Simulation summary

According to B3LYP, sanmartinite (ZnWO<sub>4</sub>) has a B<sub>0</sub> of 129 GPa. Experimentally, it has a bulk modulus of 145 GPa (wolframite).
According to r2SCAN meta-GGA, Bi<sub>2</sub>Ge<sub>3</sub>O<sub>9</sub> (P6<sub>3</sub>/m, no. 176) has a B<sub>0</sub> of 50 GPa.